With r2SCAN with HSE06 band edges, we obtain for B on C's site in Al4C2SeS in I-4 (site 2c at 0 0.5 0.25) a zero-phonon line for hole capture in charge state -1 of 1.39 eV, a lattice relaxation energy for hole capture by the -1 charge state of 0.40 eV, an average phonon energy for hole capture in charge state -1 of 50 meV, a lower bound on the HR factor for hole capture at charge -1 of 8.0, a ΔE_b (classical, nonradiative hole capture, q = -1) of 0.62 eV and a luminescence peak if a centre of charge -1 captures a hole radiatively of 0.99 eV.
Calculations on the (10-12) surface of YAgTe2 in P3m1 (ending in AgTe over Y, from the bulk band edges) with r2SCAN+rVV10 yield an E_vac − E_CBM of 3.88 eV.
Calculations on the (001) surface of Ca2V2O7 in P-1 (ending in O over O and CaO) with r²SCAN yield an O surface-atom displacement along the outward normal, referenced to the slab center of 0.07 Å.
Calculations on the (10-14) face of hexagonal yttrium nickel arsenide (Y2NiAs2) in P6_3/mmc (terminated by As over Y) with r²SCAN yield a surface energy γ of 1.19 J m⁻².
Calculations on a substitutional nitrogen impurity at the oxygen site in rhombohedral Ba3(AsO4)2 in R-3m (Wyck. 18h, x/a = 0.16, y/b = 0.84, z/c = 0.57) with r2SCAN with HSE06 band edges yield a number of unpaired electrons in the +1 charge state of 2, a number of unpaired electrons in the 0 charge state of 1 and a number of unpaired electrons in the -1 charge state of 0.00.
In experiments on WSe2 (P63/mmc), the electron affinity is 4 eV (n-type). Calculations on the (0001) face of hexagonal tungsten selenide (WSe2) in P6_3mc (terminated by Se over W, Se and Se, from the bulk band edges) with HSE06 yield an E_vac − E_CBM of 3.71 eV.
Calculations on barium on the silver site in monoclinic barium lanthanum silver sulfide (Ba2LaAg5S6) in C2/m (4i position, fractional coordinates 0.36, 0, 0.04) with HSE06 yield a (+1/0) defect level above the top of the valence band of 2.21 eV and a donor ionization energy (+1/0) of 0.04 eV.
With HSE06, we obtain for the platinum vacancy in monoclinic titanium platinum tin silicide (Ti2Pt2SnSi) in Pm (on the 1a site, fractional coordinates 0.5, 0, 0.75) an acceptor ionization energy (0/-1) of 0.98 eV and a (0/-1) defect level below the bottom of the conduction band of 0.45 eV.
With r²SCAN, we obtain for a neutral As vacancy in YAsS in Pnma (As-rich) a ΔE_f of 1.14 eV.
With r²SCAN, we obtain for the (001) face of tetragonal zirconium nickel phosphide (ZrNi2P2) in I4/mmm (terminated by a half layer of Zr over P) a vacuum work function of 2.93 eV.
Calculations on Na_i migration in zinc-blende BAs in F-43m (q=+1) with r²SCAN yield a migration barrier in all three dimensions of 1.98 eV.
Calculations on the phosphorus vacancy in tetragonal ordered In0.5Al0.5P in P-4m2 (at the allowed chemical potentials that minimize its formation energy) with r2SCAN with HSE06 band edges yield a formation energy (E_F = E_g/2) of 2.48 eV.
Calculations on benitoite-type BaSnSi3O9 with r²SCAN yield a formation energy relative to the convex hull of 0.0 meV atom⁻¹, an atomisation energy per atom of 6.10 eV/atom, a crystallographic density D_x of 4.12 g/cm^3 and a formation enthalpy with spin-orbit coupling of -2.889 eV/atom.
Calculations on a substitutional antimony impurity at the germanium site in tetragonal Ag2HgGeS4 in I-42m with r2SCAN with HSE06 band edges yield a number of unpaired electrons in the +1 charge state of 0.00 and a number of unpaired electrons in the 0 charge state of 1.
With r²SCAN, we obtain for a (210)-oriented cubic SrCoO3 surface (terminated by a half layer of SrO over CoO2) a surface energy γ of 0.98 J m⁻².
Calculations on interstitial Se in ScPSe3S in P-1 with r2SCAN+rVV10 with HSE06 band edges (remark: further charges may be stable) yield a number of unpaired electrons in the +2 charge state of 0.00, a number of unpaired electrons in the +1 charge state of 1 and a number of unpaired electrons in the 0 charge state of 0.00.